Calculated properties

1. SiH2I adsorbed on Ru/Si-terminated CsCl-type RuSi(110) precovered with 7.2 Cl per nm², 0.97 nm² cell: rev-vdW-DF2 (remark: the surface itself rearranges; the layer rearranges into a higher form than its reference, and a lower one may exist) minimum bond length from adsorbed-species silicon to surface ruthenium 2.42 Å, minimum Si-Si bond length between adsorbate and surface 2.87 Å, minimum bond length from adsorbed-species hydrogen to surface ruthenium 1.75 Å, maximum Si–H bond distance in the adsorbate 1.69 Å, d(Si–I) in the adsorbate 2.48 Å